[r2SCAN meta-GGA] substitutional Au on the Ti site in amorphous Ti₃₅Al₁₅N₅₀, arithmetic mean over sites (remark: not checked against measurements; a learned potential made the glass; sites were chosen for an easy hop of the host's atom): barrier to jump into a neighbouring Ti vacancy = 0.71 eV